{"formula": "Sc2AgCu2", "sg": "I4/mmm", "xc": "r2SCAN+SOC", "remark": "doubtful: it includes the strain energy of another functional's geometry", "energy of formation [eV per atom]": -0.25}
{"formula": "KOsF6", "sg": "R-3", "xc": "HSE", "remark": "doubtful: it includes the strain energy of another functional's geometry", "energy of formation [eV per atom]": -2.23}
{"formula": "Mn5Ge", "sg": "P-62m, #189", "xc": "MACE-MPA-0 (machine-learned potential)", "energy of formation [eV per atom]": -0.08}
{"formula": "NiPtAl2", "sg": "P4/mmm, #123", "xc": "vdW-DF2", "energy of formation [eV per atom]": -0.74}
{"formula": "GaBiS4", "sg": "Cmmm", "xc": "HSE", "remark": "doubtful: it includes the strain energy of another functional's geometry", "energy of formation [eV per atom]": 0.07}
{"formula": "MgTiN2", "sg": "I4_1/amd, #141", "xc": "TM", "energy of formation [eV per atom]": -1.41}
{"formula": "Ti3Ni3PtSb4", "sg": "Cm, #8", "xc": "BEEF-vdW", "remark": "doubtful: it includes the strain energy of another functional's geometry", "energy of formation [eV per atom]": -0.54}
{"formula": "Mo2TiCrN4", "sg": "Imma, #74", "xc": "r²SCAN", "remark": "doubtful", "energy of formation [eV per atom]": -0.82}
{"formula": "YPd2Zn", "sg": "Pmma", "xc": "HSE", "remark": "doubtful: it includes the strain energy of another functional's geometry", "energy of formation [eV per atom]": -0.81}
{"formula": "Nb2VSi2", "sg": "P4/mbm, #127", "xc": "SCAN+rVV10", "remark": "doubtful: it includes the strain energy of another functional's geometry", "energy of formation [eV per atom]": -0.64}
{"formula": "PbSnGePAs", "sg": "P1, #1", "xc": "r2SCAN+rVV10", "energy of formation [eV per atom]": 0.03}
{"formula": "Sb4Se4TeS", "sg": "C2/m, #12", "xc": "rev-vdW-DF2", "energy of formation [eV per atom]": -0.23}
{"formula": "W2Co3Al", "sg": "P4/mmm, #123", "xc": "TM", "energy of formation [eV per atom]": -0.16}
{"formula": "Ti5Se4", "sg": "I4/m, #87", "xc": "HSE", "energy of formation [eV per atom]": -1.16}
{"formula": "BaRhO6Br", "sg": "P312, #149", "xc": "r²SCAN", "remark": "doubtful: two programs disagree under PBEsol", "energy of formation [eV per atom]": -0.95}
{"formula": "BaSnS3", "sg": "Cmcm", "xc": "HSE", "energy of formation [eV per atom]": -1.15}